First-principles data

[HSE06 on r2SCAN geometries] amorphous-phase Ga2O3, Ga atom (bonded to 5 O; 3.95 Å from the defect) at interstitial H (charge +1; as a hydroxyl; nearest metals Ga at 2.4 Å, Ga at 2.4 Å, Ga at 2.7 Å, Ga at 2.7 Å and Ga at 2.7 Å) (remark: such values missed their lab check; a learned potential made the glass): quadrupole coupling C_Q of ⁷¹Ga = 12.1 MHz
[r2SCAN with semicore states] a-In–Ga–Zn–O with cation ratio In:Ga:Zn = 1:3:2, Ga atom (bonded to 4 O at 1.80 to 1.88 Å) (the lower in coupling of 2 such), defect-free, quenched sample 4 (remark: such values missed their lab check; a learned potential made the glass): quadrupole coupling C_Q of ⁷¹Ga = -12.3 MHz
[HSE06 on r2SCAN geometries] a-InGaZnO4 (low density, 5.53 g/cc), Ga atom (bonded to 4 O; 3.05 Å from the defect) at an O vacancy holding one H (charge +1; as H on metal; the missing O was bonded to 1 Ga and 2 Zn; nearest metals Ga at 1.7 Å, Zn at 2.0 Å, Ga at 3.0 Å, Zn at 3.1 Å and Ga at 3.7 Å) (remark: such values missed their lab check; a learned potential made the glass): quadrupole coupling C_Q of ⁷¹Ga = 12.4 MHz
[r2SCAN meta-GGA] amorphous Ga-Zn oxide (Ga:Zn = 5:1), Ga atom (neighbours O at 1.84, 1.86, 1.89, 1.96 and 2.06 Å; nearest metal Ga at 2.84 Å; 2.56 Å from the defect) at an O vacancy (charge +2; the missing O was bonded to 3 Ga; nearest metals Ga at 2.3 Å, Ga at 2.3 Å, Ga at 2.6 Å, Ga at 2.8 Å and Ga at 3.5 Å) (remark: such values missed their lab check; a learned potential made the glass): quadrupole coupling C_Q of ⁷¹Ga = 21.5 MHz, field-gradient asymmetry η = 0.81